orthorhombic MgZn5O6 [C222] was studied in BEEF-vdW (remark: doubtful: it includes the strain energy of another functional's geometry), where its ΔE_f equals -1.68 eV atom⁻¹.

tetragonal ZrV2N3 [P4/nmm] was studied in PET-OMat-S (machine-learned potential), where its lowest q = 0 optical phonon frequency ν_opt (minus sign if imaginary) equals -67.21 1/cm.

Within SOGGA, monoclinic HgPbSn2S3Se [Pm] is found to have a volume of 23.8 Å3/atom.

In3Ga4NAs6 [Cm] was studied in PBEsol, where its θ_D from the mean sound velocity equals 296.4 K.

tetragonal Cs2RbTlCl4 [I4/mmm] (uniaxial strain ∥ [001]: +2%) was studied in HSE06, where its calculated direct gap E_g,dir equals 4.984 eV, its total energy per atom referenced to zero strain equals 1.343 meV atom⁻¹ and its tension-positive uniaxial stress equals 0.513 GPa.

r-BN [R3m] was studied in rev-vdW-DF2, where its lowest q = 0 optical phonon frequency ν_opt (minus sign if imaginary) equals 741.0 1/cm and its directionally averaged lattice thermal conductivity at 300 K without isotope scattering equals 295.8 W/mK.

Within SevenNet-0 (machine-learned potential), monoclinic ordered Sc0.5Al0.5BN2 [Pm] (remark: without LO-TO splitting) is found to have a highest optical phonon frequency at Γ of 980 1/cm.

Within PBEsol, trigonal LiLaYC3O9F [P3m1] is found to have a calculated energy band gap of 3.76 eV.